Calculations on Fe3Ge (Pm-3m) (spins up-up-down) with GGA-PBEsol yield an average nearest-neighbor distance of 2.534 Å.
Calculations on MnRhAsO (No. 59) (spins up-up-down-down) with DFT-LDA yield a net magnetic moment μ of 0.0 μB/atom.